Calculated properties

Compound & Symmetry & Case & Method & Remark & Effective mass of electrons [m_0] & measured \\
\hline
Cs2TiF4Cl2 & C2/m, no. 12 & - & PBEsol & doubtful & 8.09 & - \\
Li4MgZnCd2As4 & I-42m, no. 121 & - & PBEsol & - & 0.06 & - \\
Hg2Zn8S2Te3Se5 & C2, no. 5 & - & r2SCAN & - & 0.10 & - \\
SrCa2In4O9 & R32, no. 155 & - & r2SCAN & - & 0.32 & - \\
Rb2ZnGe & Cmcm & - & PBEsol & - & 0.21 & - \\
CaTlSCl & R3m, no. 160 & - & LDA & - & 1.20 & - \\
RuFeP4 & P2/m, no. 10 & - & HSE06 & - & 0.74 & - \\
Cs2KMoBr4Cl2 & I4/mmm, no. 139 & - & revTPSS & - & 1.88 & - \\
Mg4Zn4SeTe7 & Pmm2 & - & optPBE-vdW & - & 0.14 & - \\
Bi2SSe2 & R3m & - & rVV10 & - & 0.16 & - \\
Sc2BiSbO8 & Cmmm & - & LAK & - & 0.34 & - \\
In2Al2GaAs4Sb & Imm2, no. 44 & - & PBEsol & - & 0.04 & - \\
Al2Si2O7 & C2/m, no. 12 & - & LDA & - & 0.43 & - \\
SnPtS2Se2 & C2/m & - & rev-vdW-DF2 & - & 0.85 & - \\
LiCuIn4P2S4 & Pmn21, no. 31 & - & PBEsol & doubtful: the gap is so narrow that the bands may be inverted & 0.07 & - \\
YAgOSe & R-3m & - & HSE06 & - & 0.34 & - \\
CsTl2NbTe4 & I-42m, no. 121 & - & PBEsol & - & 0.82 & - \\
In2Ga4Te3S3 & Cm, no. 8 & two-dimensional crystal, 1L & HSE06+D3(BJ) & - & 0.28 & - \\
RbLiSnBrCl5 & P1, no. 1 & - & PBEsol & - & 0.90 & - \\
Rb2ScSbTe4 & P2/m, no. 10 & - & LDA & - & 0.19 & - \\
Rb2CuAgZn2S4 & C2/m, no. 12 & - & PBEsol & - & 0.35 & - \\
Hg2MgBe2Se3Te2 & Cm, no. 8 & - & r2SCAN & - & 0.13 & - \\
Al7BSb8 & Imm2 & - & HSE06 & - & 0.19 & - \\
zirconium tungstate & C2/c, no. 15 & - & r2SCAN & - & 1.42 & - \\
ordered ReS0.5Se1.5 & P-1, no. 2 & - & r2SCAN+D3(BJ)-ATM+SOC & - & 0.81 & - \\
KCaBrI2 & P21/m, no. 11 & - & PBEsol & - & 0.75 & - \\
Na3Ag2AuC6 & C2/m & - & r2SCAN & - & 0.33 & - \\
KTO & Amm2, no. 38 & - & EV93 & - & 0.43 & KTaO3 (perovskite, Pm-3m): electron mass = 0.69 m_e \\
As4SeS3Br4 & Cm, no. 8 & - & rVV10 & - & 0.26 & - \\
PbCdSnS3 & P3m1, no. 156 & - & PBEsol & doubtful & 0.26 & - \\
TiSn3S3Se5 & Pm & sheet, 2 layers & rVV10 & doubtful: the gap is so narrow that the bands may be inverted & 0.54 & - \\
zinc metasilicate & Pnc2, no. 30 & - & r2SCAN+D3(BJ)-ATM & - & 0.33 & - \\